Relaxed structures from a DFT study of one Re atom on free-standing monolayer 1T-PtSe2 with two Se vacancies, one in each face and as close as they can be

They can include metastable forms and reference structures, such as a clean host or a free molecule. Learned potentials proposed many of the starting structures, and made any amorphous part.

A slab (Pt16ReSe30, net moment 3 μB), relaxed in r2SCAN+rVV10:
47
Lattice="14.737 0 0 -7.3685 12.7626 0 0 0 17" pbc="T T F"
Se 1.063 2.771 6.98
Se 4.884 2.822 7.07
Se 11.965 2.526 7.172
Se -0.9 5.809 7.229
Se 2.825 5.898 7.189
Se 0.901 9.042 7.218
Se -2.794 9.066 7.207
Se 8.283 9.107 7.249
Se -4.761 12.303 7.168
Se -0.941 12.258 7.216
Se 8.358 2.688 7.258
Se 10.218 5.86 7.293
Se 6.556 5.968 7.254
Se 4.636 9.121 7.314
Se 2.774 12.2 7.289
Pt 13.214 0.488 7.873
Pt 2.885 1.715 8.306
Pt 6.485 1.628 8.547
Pt 1 4.793 8.493
Pt 4.699 4.856 8.51
Pt -0.947 7.973 8.528
Pt -2.859 11.227 8.482
Pt 10.124 1.578 8.616
Pt -2.681 4.685 8.574
Pt 8.357 4.83 8.583
Pt -4.613 8.04 8.57
Pt 2.759 7.983 8.555
Pt 6.492 8.077 8.626
Pt 0.875 11.157 8.568
Pt 8.06 11.516 8.565
Pt 4.527 11.123 8.754
Re 0.403 1.512 8.907
Se 4.531 0.609 9.761
Se 2.868 3.735 9.793
Se -1.021 10.116 9.837
Se -4.729 10.245 9.801
Se 8.26 0.513 9.922
Se -0.696 3.488 9.89
Se 10.187 3.707 9.91
Se 6.495 3.768 9.866
Se -2.752 6.881 9.862
Se 0.904 6.892 9.851
Se 4.626 6.962 9.898
Se 8.325 6.966 9.923
Se 2.623 10.034 9.946
Se 11.888 0.49 10.02
Se 6.465 10.23 9.964

A slab (Pt16ReSe30, net moment 5 μB), relaxed in r2SCAN+rVV10:
47
Lattice="14.737 0 0 -7.3685 12.7626 0 0 0 17" pbc="T T F"
Se 0.896 2.662 7.095
Se 4.653 2.743 7.144
Se 11.929 2.733 7.1
Se -0.94 5.9 7.137
Se -2.783 9.087 7.142
Se 0.918 9.098 7.149
Se -4.684 12.276 7.146
Pt 6.422 12.336 7.145
Se 8.286 2.717 7.197
Se 2.753 5.884 7.162
Se 6.436 5.905 7.193
Se 10.094 5.901 7.175
Se 4.632 9.139 7.202
Se 8.257 9.075 7.187
Se -0.928 12.29 7.156
Se 2.813 12.286 7.192
Pt 2.712 1.605 8.414
Re 13.721 1.686 8.379
Pt 6.423 1.641 8.508
Pt 10.149 1.653 8.509
Pt -2.781 4.84 8.476
Pt 0.896 4.812 8.456
Pt 4.57 4.813 8.514
Pt 8.268 4.841 8.524
Pt -4.624 8.04 8.494
Pt -0.931 8.029 8.469
Pt 2.761 8.027 8.476
Pt 6.447 8.059 8.541
Pt -6.445 11.242 8.507
Pt -2.794 11.222 8.452
Pt 0.925 11.224 8.481
Pt 4.607 11.224 8.577
Se 4.523 0.582 9.773
Se 8.291 0.583 9.816
Se 2.703 3.701 9.786
Se -0.927 3.781 9.837
Se 6.421 3.767 9.845
Se 10.129 3.78 9.833
Se -2.768 6.967 9.797
Se 0.907 6.95 9.785
Se 4.585 6.962 9.826
Se 8.283 6.972 9.848
Se 2.725 10.131 9.835
Se -4.614 10.18 9.798
Se -0.936 10.157 9.791
Se 12.013 0.581 9.905
Se 6.476 10.209 9.868

A slab (Pt16ReSe30, net moment 3 μB), relaxed in r2SCAN+rVV10:
47
Lattice="14.737 0 0 -7.3685 12.7626 0 0 0 17" pbc="T T F"
Se 0.996 2.762 6.851
Se 4.753 2.77 7.03
Se 11.735 2.751 6.96
Se -4.662 12.222 6.963
Se -0.979 5.858 7.09
Se 2.793 5.937 7.074
Se 6.439 5.9 7.131
Se 10.081 5.861 7.135
Se -2.797 9.038 7.091
Se 8.275 8.951 7.109
Se 0.902 9.081 7.123
Se -0.94 12.253 7.118
Se 8.287 2.678 7.178
Se 4.615 9.147 7.185
Se 2.8 12.25 7.233
Pt 0.325 0.765 8.102
Pt 2.824 1.671 8.166
Pt 0.881 4.775 8.354
Pt 4.587 4.829 8.43
Pt 11.914 4.807 8.445
Pt -0.947 7.989 8.42
Pt 8.266 11.119 8.368
Pt -2.835 11.185 8.383
Pt 6.418 1.619 8.458
Pt 8.254 4.814 8.483
Pt 2.749 8.025 8.453
Pt 6.436 8.029 8.494
Pt 10.117 7.975 8.46
Pt 0.895 11.188 8.476
Pt 10.095 1.622 8.553
Pt 4.596 11.222 8.63
Re 13.026 1.73 8.662
Se 2.718 3.677 9.632
Se 4.476 0.571 9.659
Se 0.892 6.898 9.728
Se -4.638 10.12 9.716
Se 8.229 0.545 9.822
Se -0.955 3.72 9.769
Se 6.398 3.752 9.794
Se 10.085 3.774 9.849
Se -2.756 6.926 9.778
Se 8.266 6.934 9.807
Se 4.571 6.952 9.787
Se -0.993 10.112 9.755
Se 6.495 10.188 9.78
Se 2.632 10.06 9.865
Se 11.75 0.451 10.149

A slab (Pt16ReSe30, net moment 3 μB), relaxed in r2SCAN+rVV10:
47
Lattice="14.737 0 0 -7.3685 12.7626 0 0 0 17" pbc="T T F"
Se 4.71 2.737 6.548
Se 8.233 8.947 6.517
Se -4.651 12.255 6.527
Se 0.885 2.546 6.595
Se 8.231 2.681 6.617
Se -0.976 5.813 6.585
Se 10.075 5.825 6.59
Se 2.719 5.852 6.64
Se 6.397 5.874 6.622
Se -2.802 9.029 6.554
Se 0.901 9.03 6.564
Se 4.59 9.091 6.63
Se -0.945 12.24 6.587
Se 2.788 12.252 6.559
Se 11.953 2.584 6.672
Pt 8.189 11.18 7.797
Pt 2.793 1.625 7.86
Pt 6.434 1.591 7.948
Pt 10.075 1.565 7.869
Pt 0.845 4.71 7.913
Pt 8.249 4.778 7.945
Pt 11.918 4.778 7.921
Pt -0.957 7.967 7.884
Pt 2.735 8.005 7.94
Pt 6.402 8.023 7.949
Pt 10.089 7.968 7.886
Pt -2.821 11.17 7.871
Pt 0.921 11.168 7.877
Pt 4.606 11.305 7.92
Pt 4.574 4.802 7.953
Re 0.487 0.701 8.347
Pt 12.83 1.463 8.636
Se 4.555 0.523 9.223
Se 8.312 0.498 9.244
Se 2.725 3.687 9.243
Se -2.793 6.919 9.231
Se 0.869 6.876 9.207
Se 8.252 6.931 9.243
Se -4.647 10.095 9.179
Se -0.957 10.1 9.198
Se 2.775 10.183 9.197
Se 6.42 10.219 9.193
Se -1.034 3.711 9.287
Se 6.408 3.724 9.28
Se 10.095 3.673 9.262
Se 4.564 6.947 9.291
Se 14.331 0.605 10.483

A slab (Pt16ReSe30, net moment 1 μB), relaxed in r2SCAN+rVV10:
47
Lattice="14.737 0 0 -7.3685 12.7626 0 0 0 17" pbc="T T F"
Se 4.704 2.748 7.118
Se 8.25 8.991 7.149
Se 0.867 2.626 7.16
Se 8.288 2.676 7.224
Se 11.885 2.697 7.15
Se -0.943 5.867 7.155
Se 2.755 5.876 7.189
Se 6.433 5.888 7.224
Se 10.115 5.872 7.206
Se -2.787 9.06 7.155
Se 0.922 9.073 7.154
Se 4.634 9.127 7.227
Se -4.688 12.25 7.159
Se -0.93 12.26 7.189
Se 2.825 12.262 7.228
Pt 2.765 1.629 8.443
Pt 6.437 1.618 8.528
Pt 13.775 1.613 8.533
Pt 0.892 4.789 8.478
Pt 4.591 4.814 8.528
Pt 8.277 4.811 8.533
Pt 11.961 4.806 8.511
Pt -4.622 8.004 8.51
Pt -0.931 8.003 8.473
Pt 2.764 8.02 8.5
Pt -2.802 11.189 8.477
Pt 0.931 11.196 8.5
Pt 8.257 11.173 8.532
Pt 10.131 1.616 8.557
Pt 6.436 8.014 8.556
Pt 4.63 11.214 8.601
Se 4.548 0.547 9.817
Re 0.931 0.569 9.752
Se 2.72 3.714 9.817
Se -0.931 3.753 9.81
Se 0.897 6.935 9.806
Se -2.751 6.953 9.836
Se -4.611 10.128 9.809
Se -0.942 10.12 9.806
Se 2.713 10.107 9.85
Se 8.278 0.537 9.865
Se 12.006 0.557 9.882
Se 6.429 3.744 9.855
Se 10.126 3.753 9.862
Se 4.576 6.949 9.865
Se 8.286 6.942 9.861
Se 6.458 10.167 9.88

A slab (Pt16ReSe30, net moment 1 μB), relaxed in r2SCAN+rVV10:
47
Lattice="14.737 0 0 -7.3685 12.7626 0 0 0 17" pbc="T T F"
Se 0.916 2.656 7.092
Se 4.672 2.736 7.146
Se 11.952 2.725 7.104
Se -0.919 5.893 7.138
Se -2.762 9.081 7.144
Se 0.939 9.091 7.149
Se -4.663 12.269 7.146
Pt 6.442 12.326 7.144
Se 8.308 2.71 7.199
Se 2.774 5.877 7.163
Se 6.458 5.899 7.196
Se 10.116 5.894 7.178
Se 4.654 9.133 7.205
Se 8.277 9.07 7.19
Se -0.907 12.284 7.157
Se 2.836 12.28 7.193
Pt 2.731 1.598 8.413
Re 13.746 1.675 8.38
Pt 6.444 1.634 8.508
Pt 10.171 1.646 8.511
Pt -2.759 4.833 8.477
Pt 0.918 4.805 8.457
Pt 4.591 4.807 8.516
Pt 8.29 4.834 8.526
Pt -4.603 8.034 8.496
Pt -0.91 8.022 8.47
Pt 2.782 8.02 8.478
Pt 6.469 8.053 8.544
Pt -6.424 11.238 8.508
Pt -2.773 11.216 8.453
Pt 0.946 11.217 8.481
Pt 4.627 11.218 8.579
Se 4.542 0.575 9.773
Se 8.311 0.576 9.816
Se 2.724 3.693 9.786
Se -0.904 3.773 9.838
Se 6.442 3.759 9.846
Se 10.151 3.772 9.835
Se 0.928 6.943 9.785
Se -2.746 6.96 9.799
Se 4.606 6.955 9.828
Se 2.745 10.125 9.836
Se -4.594 10.175 9.8
Se -0.915 10.151 9.791
Se 12.036 0.575 9.907
Se 8.305 6.965 9.851
Se 6.498 10.204 9.871
